MgNi2O3 in Immm by r²SCAN+U → density 5.72 g cm⁻³, decomposition energy ΔEd (compound minus competing phases) 3 meV atom⁻¹
laihunite (Fe3Si2O8) by r2SCAN → density 4.14 g cm⁻³, decomposition energy ΔEd (compound minus competing phases) 88 meV atom⁻¹, atomization energy per atom 5.73 eV/atom [lab value: density = 3.967 g/cm³ (laihunite, directly measured, natural mineral)]
NaGdGeO4 in Pnma by r²SCAN+rVV10 → density 5.34 g cm⁻³, decomposition energy ΔEd (compound minus competing phases) -23 meV atom⁻¹, atomization energy per atom 5.66 eV/atom
TaVO4 in I41md by r2SCAN → density 7.42 g cm⁻³, atomization energy per atom 6.94 eV/atom
Nb2S in C2/m by r²SCAN+rVV10 → density 6.90 g cm⁻³, decomposition energy ΔEd (compound minus competing phases) 23 meV atom⁻¹, atomization energy per atom 6.34 eV/atom, total DOS at the Fermi energy 0.55 per eV per atom
Ir2VTe2 in Pbam by r²SCAN+rVV10 → density 11.43 g cm⁻³, decomposition energy ΔEd (compound minus competing phases) 222 meV atom⁻¹, atomization energy per atom 5.29 eV/atom, total DOS at the Fermi energy 0.76 per eV per atom
TiV2Si6 in C222 by r2SCAN → density 4.53 g cm⁻³, decomposition energy ΔEd (compound minus competing phases) 13 meV atom⁻¹, atomization energy per atom 5.15 eV/atom, total DOS at the Fermi energy 0.32 per eV per atom
ordered Ga0.75Al0.25P in I-42m by r2SCAN → density 3.68 g cm⁻³, decomposition energy ΔEd (compound minus competing phases) 3 meV atom⁻¹, atomization energy per atom 3.79 eV/atom
Sb2O2Te in I4/mmm by r²SCAN+rVV10 → density 7.27 g cm⁻³, decomposition energy ΔEd (compound minus competing phases) 175 meV atom⁻¹, atomization energy per atom 3.59 eV/atom, total DOS at the Fermi energy 0.06 per eV per atom
WMo in Cmmm by r2SCAN → density 14.72 g cm⁻³, decomposition energy ΔEd (compound minus competing phases) 7 meV atom⁻¹, atomization energy per atom 6.80 eV/atom, total DOS at the Fermi energy 0.46 per eV per atom
ordered CdTe0.2Se0.8 in R3m by r2SCAN → density 5.57 g cm⁻³, decomposition energy ΔEd (compound minus competing phases) 12 meV atom⁻¹, atomization energy per atom 2.49 eV/atom
EuAg4Ga in P-6m2 by r2SCAN → density 8.67 g cm⁻³, decomposition energy ΔEd (compound minus competing phases) 40 meV atom⁻¹, atomization energy per atom 2.96 eV/atom, total DOS at the Fermi energy 0.40 per eV per atom
YNi47Cu16 in I4/mmm by r2SCAN → density 9.19 g cm⁻³, decomposition energy ΔEd (compound minus competing phases) 92 meV atom⁻¹, atomization energy per atom 4.39 eV/atom, total DOS at the Fermi energy 0.79 per eV per atom
Ti2Be17 in R-3m by r2SCAN → density 2.48 g cm⁻³, decomposition energy ΔEd (compound minus competing phases) -36 meV atom⁻¹, atomization energy per atom 4.10 eV/atom, total DOS at the Fermi energy 0.19 per eV per atom [lab value: density = 2.46 g/cm³ (rhombohedral, X-ray density)]
ScInTe3 in Cmc21 by vdW-DF-cx → density 5.64 g cm⁻³, decomposition energy ΔEd (compound minus competing phases) 28 meV atom⁻¹
BaPdBi in P-6m2 by r2SCAN → density 7.89 g cm⁻³, decomposition energy ΔEd (compound minus competing phases) -21 meV atom⁻¹, atomization energy per atom 3.66 eV/atom, total DOS at the Fermi energy 0.68 per eV per atom
Sn3Se3S in P21/m by r²SCAN+rVV10 → density 5.66 g cm⁻³, decomposition energy ΔEd (compound minus competing phases) 34 meV atom⁻¹, atomization energy per atom 3.53 eV/atom
bismuth scandate (BiScO3) in R3c by r2SCAN → density 7.27 g cm⁻³, decomposition energy ΔEd (compound minus competing phases) 27 meV atom⁻¹, atomization energy per atom 5.51 eV/atom
BaGeN in P4/nmm by r2SCAN → density 5.55 g cm⁻³, decomposition energy ΔEd (compound minus competing phases) 117 meV atom⁻¹, atomization energy per atom 4.16 eV/atom, total DOS at the Fermi energy 0.25 per eV per atom
wurtzite aluminum nitride by r²SCAN+rVV10 → density 3.28 g cm⁻³, decomposition energy ΔEd (compound minus competing phases) -1654 meV atom⁻¹, atomization energy per atom 5.95 eV/atom [lab value: density = 3.3 g/cm³ (wurtzite, 298 K), cohesive energy = 266.96 kcal/mol (enthalpy of atomisation at 298.15 K)]
SbSe2 in C2/m by r²SCAN+D4 → density 5.58 g cm⁻³, decomposition energy ΔEd (compound minus competing phases) -1 meV atom⁻¹
sodium triniobate (NaNb3O8) in P21/m by r2SCAN → density 3.75 g cm⁻³, decomposition energy ΔEd (compound minus competing phases) 107 meV atom⁻¹, atomization energy per atom 6.33 eV/atom
ZnSc11W12O48 in P1 by r²SCAN+U → density 6.99 g cm⁻³, decomposition energy ΔEd (compound minus competing phases) 11 meV atom⁻¹
Zn15BeO16 in Cm by r²SCANh → density 5.69 g cm⁻³, decomposition energy ΔEd (compound minus competing phases) 16 meV atom⁻¹
CdZn2S3 in Cc by r²SCAN+rVV10 → density 4.46 g cm⁻³, decomposition energy ΔEd (compound minus competing phases) 9 meV atom⁻¹, atomization energy per atom 3.22 eV/atom
anti-CdCl2-type diyttrium carbide, no spin by r²SCAN+rVV10 → density 4.58 g cm⁻³, atomization energy per atom 5.88 eV/atom, total DOS at the Fermi energy 0.909 per eV per atom
ordered Na0.5Li0.5AgGe in Imm2 by r2SCAN → density 5.61 g cm⁻³, decomposition energy ΔEd (compound minus competing phases) 50 meV atom⁻¹, atomization energy per atom 2.82 eV/atom, total DOS at the Fermi energy 0.25 per eV per atom
B2 RuAl in Pm-3m by r2SCAN → density 8.02 g cm⁻³, decomposition energy ΔEd (compound minus competing phases) -74 meV atom⁻¹, atomization energy per atom 5.66 eV/atom, total DOS at the Fermi energy 0.77 per eV per atom [lab value: density = 7.87 g/cm³ (CsCl type (B2), theoretical density)]
CeHf7O16 in P1 by r2SCAN → density 9.92 g cm⁻³, decomposition energy ΔEd (compound minus competing phases) 44 meV atom⁻¹, atomization energy per atom 7.66 eV/atom
NbP2 in C2/m by r2SCAN → density 5.33 g cm⁻³, decomposition energy ΔEd (compound minus competing phases) -26 meV atom⁻¹, atomization energy per atom 5.17 eV/atom, total DOS at the Fermi energy 0.04 per eV per atom [lab value: density = 5.392 g/cm³ (X-ray)]
Zr2PtSi2 in Immm by r2SCAN → density 8.51 g cm⁻³, decomposition energy ΔEd (compound minus competing phases) 34 meV atom⁻¹, atomization energy per atom 6.38 eV/atom, total DOS at the Fermi energy 0.48 per eV per atom
RhSn8Ge7F48 in Fmmm by r²SCAN0 → density 3.56 g cm⁻³, decomposition energy ΔEd (compound minus competing phases) 79 meV atom⁻¹